{"compound": "CrMo₃Fe₂", "space_group": "Amm2", "method": "MACE-MPA-0 (machine-learned potential)", "incompressibility [GPa]": 214}
{"compound": "Ca₂Pt₇ZnP₃", "space_group": "I4̄m2", "system": "neutral phosphorus-site vacancy (4-fold site), supercell of 26 atoms", "method": "HSEsol", "density of states within about 0.4 eV of the Fermi energy [states/eV per atom]": 0.240}
{"compound": "HfNbNiGe₂", "space_group": "C2/m", "method": "SOGGA", "density of states within about 0.4 eV of the Fermi energy [states/eV per atom]": 0.507}
{"compound": "SnSi₃", "space_group": "P3m1", "system": "substitutional antimony impurity at the silicon site (site 3 of 9), substitution level 1/27", "method": "TM", "density of states within about 0.4 eV of the Fermi energy [states/eV per atom]": 0.186}
{"compound": "La2GaTe", "space_group": "Cmcm", "system": "(001) surface, 17.4 Å film", "method": "r2SCAN+SOC", "remark": "doubtful: it includes the strain energy of another functional's geometry", "surface formation energy [J m-2]": 0.86}
{"compound": "GaAlS₃", "space_group": "R3c", "method": "LDA", "Debye characteristic temperature from elastic data [K]": 460.5}
{"compound": "TaWRu₆", "space_group": "P4/mmm", "method": "SG4", "density of states within about 0.4 eV of the Fermi energy [states/eV per atom]": 1.027}
{"compound": "Mg₅Rh₄In (110)", "space_group": "P4/mmm", "system": "8.8-Å-thick slab", "method": "BEEF-vdW", "density of states within about 0.2 eV of the Fermi energy [states/eV per atom]": 0.619}
{"compound": "Ba3Ni2O6", "space_group": "I4/mmm", "system": "(101) surface, 7.6 Å film", "method": "r2SCAN", "ionization potential (IP) [eV]": 4.38}
{"compound": "Mn5Si3-type Zr5Si3", "space_group": "P63/mcm", "system": "Bi substituting for Zr (8-fold site), 1 in 20", "method": "PBEsol", "substitution energy [eV]": 3.08}
{"compound": "Sc₂PdSi₂ (100)", "space_group": "P4/mbm", "system": "6.3-Å-thick slab", "method": "LDA", "remark": "doubtful: it includes the strain energy of another functional's geometry", "surface formation energy [J m-2]": 2.00}
{"compound": "Mg₄Hf₃ZrRh₄Ga₄", "space_group": "P4̄3m", "method": "WC", "density of states within about 0.4 eV of the Fermi energy [states/eV per atom]": 0.450}
{"compound": "Li4OBr2", "space_group": "I4/mmm", "system": "(100) surface, 5.8 Å film", "method": "PBEsol", "ionization potential (IP) [eV]": 5.63}
{"compound": "Mg3Zn4O7", "space_group": "C2", "system": "F substituting for O (site 3 of 4), 1 in 14", "method": "HSE06", "calculated largest Eg near the Fermi energy [eV]": 3.084, "calculated HOMO-LUMO energy gap ΔEHL [eV]": 0.000}
{"compound": "Fe₄CoPt₃ (100)", "space_group": "I4/mmm", "system": "3.8-Å-thick slab", "method": "HISS", "remark": "doubtful: it includes the strain energy of another functional's geometry", "surface formation energy [J m-2]": 1.68}
{"compound": "HfPd4Au4", "space_group": "I4/mmm", "system": "(001) surface, 5.8 Å film", "method": "PET-OMat-S (machine-learned potential)", "surface formation energy [J m-2]": 1.44}